First-principles data

We ran r2SCAN+SOC on C8H8Br4 (P2_1/c) (remark: doubtful) and found that its electron effective mass is 2.38 m₀.
When Ba2SrZr2SnO9 (P-3m1) is calculated with SCAN, the electron effective mass is 0.80 m₀.
We ran LDA on K5H4Br (R-3m) (remark: doubtful) and found that its electron effective mass is 0.56 m₀.
When Sb2S7 (P-1) is calculated with LDA, the electron effective mass is 0.76 m₀.
When SrZnO2 (R-3m) (+2% biaxial strain in the (10-10) plane, other dimensions held) is calculated with r²SCAN, the electron effective mass is 0.52 m₀.
When HfZrGe2O8 (P-42m) is calculated with LDA, the electron effective mass is 0.27 m₀.
We ran PBEsol on hexagonal perovskite barium nickel trioxide (-1% biaxial strain in the (11-20) plane) (remark: doubtful) and found that its electron effective mass is 1.28 m₀.
We ran r²SCAN on R-niobia and found that its electron effective mass is 0.66 m₀. In the lab, Nb2O5 (α) shows an electron mass of 4 m_e (oxygen-deficient, n-type, Seebeck effect).
When barium yttrium niobate (Fm-3m) (+0.8% biaxial strain in the (001) plane) is calculated with PBEsol (remark: doubtful), the electron effective mass is 0.66 m₀.
When K2OsO2F4 (C2/m) is calculated with r²SCAN (remark: doubtful), the electron effective mass is 5.04 m₀.
When C6H21AlN3P (Cc) is calculated with LDA, the electron effective mass is 4.87 m₀.
When RhC6N6H3 (P-31m) (+1.2% biaxial strain in the (0001) plane) is calculated with rVV10 (remark: doubtful: it relaxed to a cell whose proportions differ from the given one's by over 8%), the electron effective mass is 2.06 m₀.
We ran r²SCAN on Bi2YS4Cl (C2/m) (on the lattice of Bi2InS4Cl) and found that its electron effective mass is 0.30 m₀.
We ran BLYP on Mg5ZnSe3Te3 (P3m1) and found that its electron effective mass is 0.16 m₀.
We ran AM05 on copper manganese titanium sulfide (Cu2MnTiS4) (Fmm2) (on the lattice of Cu2MnZrS4) and found that its electron effective mass is 0.80 m₀.
We ran r²SCAN on MgHgZn2Te2Se2 (P1) and found that its electron effective mass is 0.12 m₀.
When lanthanum scandium oxide (R-3c) is calculated with PBEsol, the electron effective mass is 1.10 m₀.
We ran PBEsol on sodium aluminum sulfide (NaAlS2) (R-3m) (on the lattice of AgAlS2) and found that its electron effective mass is 0.27 m₀.
We ran r²SCAN on RbClF6 (R-3m) (remark: doubtful) and found that its electron effective mass is 1.95 m₀.
When Ca2CN2H2 (P-3m1) is calculated with rev-vdW-DF2, the electron effective mass is 0.84 m₀.
When BeCd3S2Se2 (R3m) is calculated with PBEsol, the electron effective mass is 0.12 m₀.
We ran LAK on Sr3AsClBr2 (P4/mmm) (-0.5% biaxial strain in the (001) plane) and found that its electron effective mass is 0.42 m₀.
When Tl2CdSiS4 (I-42m) (on the lattice of Tl2CdGeS4) is calculated with PBEsol, the electron effective mass is 0.39 m₀.
When Rb2MoOCl5 (I4mm) (+2% biaxial strain in the (110) plane) is calculated with PBEsol (remark: doubtful), the electron effective mass is 1.69 m₀.